Within RPBE-D3//r²SCAN+rVV10, GaMe3 adsorbed on hydroxylated α-Al2O3(0001), with 5.1 terminal OH and 5.1 bridging OH per nm² (coverage 0.73 per nm², intact) (remark: not checked against measurements) is found to have an adsorption energy (negative if bound) of -0.74 eV.
atomic I on tetragonal-phase MoSi2(112), Si termination, precovered by 2.4 (CH3)3CN groups per nm² (1.65 nm² cell) was studied in rev-vdW-DF2 (remark: this method missed its lab check on clean surfaces), where its adsorption energy (negative if bound) equals -2.52 eV.
Within rev-vdW-DF2, the Si2H6 adsorbate on a tetragonal WSi2(112) slab with Si termination and a pre-existing Br adlayer of 6.4 atoms nm⁻² (1.24 nm² cell) (remark: this method missed its lab check on clean surfaces; the surface itself rearranges; the layer has a lower arrangement that the search missed) is found to have an adsorption energy (negative if bound) of -0.34 eV and a change in adsorption energy from the clean surface (positive if weaker) of 0.05 eV.
Within r²SCAN+rVV10, F2 adsorbed on GaN(0001) with NH2 on 3/4 of the top Ga atoms and NH3 on the remaining 1/4 (coverage 0.95 per nm², intact) (remark: not checked against measurements; the slab has an unscreened polarization field; at best metastable, as a reacted form is lower in r2SCAN+rVV10) is found to have an adsorption energy (negative if bound) of -0.14 eV.
Co(acac)3 adsorbed on Si-terminated CoSi2(111) precovered with 2.0 N(CH3)2 per nm² (1.49 nm² cell, acac: acetylacetonate) was studied in RPBE//rev-vdW-DF2 (remark: the same calculation in rev-vdW-DF2 missed its lab check on clean surfaces), where its adsorption energy (negative if bound) equals 0.54 eV.
Within RPBE//rev-vdW-DF2, BH3 on B-precovered Mo(321) (16.2 B/nm²) (1.11 nm² cell) (remark: the same calculation in rev-vdW-DF2 missed its lab check on clean surfaces; the search may have missed a lower arrangement of the layer) is found to have an adsorption energy (negative if bound) of -2.20 eV and a change in adsorption energy from the clean surface (positive if weaker) of 0.09 eV.
CH3CH2I on PF3-precovered Ru(0001) (2.9 PF3/nm²) (1.02 nm² cell) was studied in optB88-vdW//rev-vdW-DF2 (remark: the same calculation in rev-vdW-DF2 missed its lab check on clean surfaces), where its adsorption energy (negative if bound) equals -1.59 eV and its change in adsorption energy from the clean surface (positive if weaker) equals -0.19 eV.
F2 adsorbed on hydroxylated monoclinic HfO2(001), with 7.6 bridging OH per nm² (coverage 0.95 per nm², intact) was studied in rev-vdW-DF2//r²SCAN+rVV10 (remark: not checked against measurements; at best metastable, as a reacted form is lower in r2SCAN+rVV10), where its adsorption energy (negative if bound) equals -0.24 eV.
SiH2(NHtBu)2 adsorbed on bare Ti(0001) (coverage 0.64 per nm², intact) was studied in rev-vdW-DF2 (remark: the same calculation in r2SCAN+rVV10 missed its lab check; at best metastable, as a reacted form is lower in r2SCAN+rVV10), where its adsorption energy (negative if bound) equals -3.09 eV.
Within r²SCAN+rVV10//rev-vdW-DF2, N2 on MeCp-covered Ir(111) (MeCp coverage 1.9 nm⁻²) (1.61 nm² cell) (remark: the same calculation in rev-vdW-DF2 missed its lab check on clean surfaces) is found to have an adsorption energy (negative if bound) of -0.70 eV.
Al(CH3CH(CH2)CH3)3 adsorbed on Al-terminated θ-CuAl2(001) precovered with 1.6 dmap per nm² (1.83 nm² cell, dmap: 1-dimethylamino-2-propoxide) was studied in rev-vdW-DF2 (remark: this method missed its lab check on clean surfaces; the layer rearranges into a higher form than its reference, and a lower one may exist; an adsorbed state may be short-lived; it may split as it lands), where its adsorption energy (negative if bound) equals -1.04 eV and its change in adsorption energy from the clean surface (positive if weaker) equals 0.28 eV.
Within rev-vdW-DF2, H2 on Si-terminated PtSi(011) (cell axes b < a < c) pre-covered with 11.4 F/nm² (1.58 nm² cell) (remark: this method missed its lab check on clean surfaces; the surface itself rearranges; the layer rearranges into a lower form than its reference; an adsorbed state may be short-lived; the search may have missed a lower arrangement of the layer; may include a further rebuilding of the surface; the layer is metastable) is found to have an adsorption energy (negative if bound) of -0.06 eV and a change in adsorption energy from the clean surface (positive if weaker) of -0.01 eV.
Zr(NMe2)4 adsorbed on bare hexagonal La2O3(0001) (coverage 0.83 per nm², intact) was studied in rev-vdW-DF2//r²SCAN+rVV10 (remark: not checked against measurements), where its adsorption energy (negative if bound) equals -2.20 eV.
OH adsorbed at the bare (100) facet of ZrN (coverage 0.73 per nm², intact) was studied in r²SCAN+rVV10 (remark: this method missed its lab check; the program warned about an electronic state), where its adsorption energy (negative if bound) equals -4.66 eV.
SiMe3(NMe2) adsorbed on AlN(0001), with OH on three in four of the top Al atoms and H2O on the rest (coverage 1.00 per nm², intact) was studied in ωB97M-V//r²SCAN+rVV10 (remark: not checked against measurements; the slab has an unscreened polarization field; the surface is metastable, as it has a lower form), where its adsorption energy (negative if bound) equals -0.73 eV.
BF3 on the hydroxylated (111) surface of cubic bixbyite In2O3, 3.4 bridging OH nm⁻² (coverage 0.56 per nm², intact) was studied in ωB97M-V//r²SCAN+rVV10 (remark: not checked against measurements), where its adsorption energy (negative if bound) equals -2.25 eV.
Within r²SCAN+rVV10//rev-vdW-DF2, NiCl2 on Si-terminated NiSi2(111) with 6.1 I atoms per nm² preadsorbed (1.15 nm² cell) (remark: the same calculation in rev-vdW-DF2 missed its lab check on clean surfaces; a bond is so stretched that an adsorbate may be little more than its pieces) is found to have an adsorption energy (negative if bound) of -2.70 eV.
Within optB88-vdW//rev-vdW-DF2, Rh(C2H4)2(acac) adsorbed on Rh(111) precovered with 5.7 NH per nm² (1.57 nm² cell, acac: acetylacetonate) (remark: the same calculation in rev-vdW-DF2 missed its lab check on clean surfaces) is found to have an adsorption energy (negative if bound) of -1.42 eV.
Within ωB97M-V//r²SCAN+rVV10, Si(100)-(2×1) with one Br on each dimer atom and adsorbed SiH2Cl2 (coverage 0.85 per nm², intact) (remark: not checked against measurements) is found to have an adsorption energy (negative if bound) of -0.31 eV.
Within r²SCAN+rVV10//rev-vdW-DF2, MoO2Cl2 on Si-terminated Mo3Si(110) with 16.3 O atoms per nm² preadsorbed (1.35 nm² cell) (remark: the same calculation in rev-vdW-DF2 missed its lab check on clean surfaces; the surface itself rearranges; the layer rearranges into a higher form than its reference, and a lower one may exist; an adsorbed state may be short-lived; it may split as it lands; the layer has a lower arrangement that the search missed; the search may have missed a lower arrangement of the layer; may include a further rebuilding of the surface) is found to have an adsorption energy (negative if bound) of -3.55 eV.
HfCp(NMe2)3 adsorbed on Si0.5Ge0.5(100), with OH on each dimer's Si and H on its Ge, on alternate sides of the row (coverage 0.82 per nm², intact) was studied in r²SCAN+rVV10 (remark: not checked against measurements; one random arrangement of the alloy), where its adsorption energy (negative if bound) equals -1.05 eV.
Within r²SCAN+rVV10, Zr(NMe2)4 adsorbed on Ge(100)-(2×1), with one OH and one H on each dimer, and every OH on the same side of the row (coverage 0.78 per nm², intact) (remark: not checked against measurements; at best metastable, as a reacted form is lower in r2SCAN+rVV10) is found to have an adsorption energy (negative if bound) of -1.35 eV.
PH3/Mo5Si3(110) (Si-terminated) was studied in r²SCAN+rVV10//rev-vdW-DF2 (remark: the same calculation in rev-vdW-DF2 missed its lab check), where its adsorption energy (negative if bound) equals -1.56 eV.
Within RPBE//rev-vdW-DF2, Ti(N(CH3)2)2Cl2 adsorbed on Al-terminated γ-TiAl(110) precovered with 3.7 CH3CH(CH2)CH3 per nm² (1.37 nm² cell) (remark: the same calculation in rev-vdW-DF2 missed its lab check on clean surfaces; the surface itself rearranges; may include a further rebuilding of the surface) is found to have an adsorption energy (negative if bound) of 0.25 eV.
AlCl3 adsorbed on the Cl-precovered (8.6 nm⁻²), Al/Sc-terminated Al3Sc(111) surface (1.16 nm² cell) was studied in RPBE//rev-vdW-DF2 (remark: the same calculation in rev-vdW-DF2 missed its lab check on clean surfaces; an adsorbed state may be short-lived), where its adsorption energy (negative if bound) equals 0.19 eV.
atomic Br on Al3Ta(110), Al termination, precovered by 7.2 Br per nm² (1.4 nm² cell) was studied in RPBE//rev-vdW-DF2 (remark: the same calculation in rev-vdW-DF2 missed its lab check on clean surfaces; the surface itself rearranges; the layer rearranges into a lower form than its reference; the layer has a lower arrangement that the search missed; may include a further rebuilding of the surface), where its adsorption energy (negative if bound) equals -2.33 eV.
Within rev-vdW-DF2, ZrCl4 adsorbed on the clean Ag(111) surface (coverage 0.87 per nm², intact) (remark: the same calculation in r2SCAN+rVV10 missed its lab check) is found to have an adsorption energy (negative if bound) of -0.45 eV.
Within optB88-vdW//rev-vdW-DF2, CH3N(CH3)CH2CH2NCH2 adsorbed on Al-terminated Ni2Al3(10-11) (remark: the same calculation in rev-vdW-DF2 missed its lab check) is found to have an adsorption energy (negative if bound) of -3.25 eV and a formation energy (against CH4(g), NH3(g) and H2(g)) of 2.87 eV.
C2H2 on Al/Co-terminated CoAl(110) with 4.4 preadsorbed CO per nm² (0.91 nm² cell) was studied in optB88-vdW//rev-vdW-DF2 (remark: the same calculation in rev-vdW-DF2 missed its lab check on clean surfaces), where its adsorption energy (negative if bound) equals -2.85 eV and its change in adsorption energy from the clean surface (positive if weaker) equals 0.05 eV.
CO adsorbed at the bare (110) facet of IrO2 (coverage 0.83 per nm², intact) was studied in vdW-DF2 (remark: the same calculation in r2SCAN+rVV10 missed its lab check; the thin slab distorts), where its adsorption energy (negative if bound) equals -1.94 eV.
Within RPBE//rev-vdW-DF2, NbBr5 adsorbed on Si-terminated NbSi2(10-12) precovered with 6.5 Br per nm² (1.53 nm² cell) (remark: the same calculation in rev-vdW-DF2 missed its lab check on clean surfaces; the surface itself rearranges) is found to have an adsorption energy (negative if bound) of 0.42 eV.
Within optB88-vdW//rev-vdW-DF2, adsorbed HCN on the Al-terminated ZrAl3(110) slab in the D0₂₃ structure (remark: the same calculation in rev-vdW-DF2 missed its lab check) is found to have an adsorption energy (negative if bound) of -1.86 eV and a formation energy (against CH4(g), NH3(g) and H2(g)) of 1.24 eV.